Within rVV10, a two-dimensional crystal of Ag1 H1 S1 (Aem2) (2 layers) is found to have a hole eff. mass (directional harmonic avg.) of 0.422 m_e.

Within DFT-PBEsol, Cd4 Se1 Te4 Zn1 (Cm) is found to have a hole eff. mass (directional harmonic avg.) of 0.147 m_e, a Hill shear modulus of 15.92 GPa, a Young's modulus (Voigt–Reuss–Hill average) of 42.68 GPa, a ν (Hill average) of 0.341 and a vL (polycrystal) of 3.364 km s⁻¹.

Within DFT (r2SCAN), Ge1 S3 Sn1 (P2_1/c) is found to have a hole eff. mass (directional harmonic avg.) of 0.700 m_e.

Bi2 O2 S3 Sr2 (C2/m) was studied in BLYP, where its hole eff. mass (directional harmonic avg.) equals 0.577 m_e.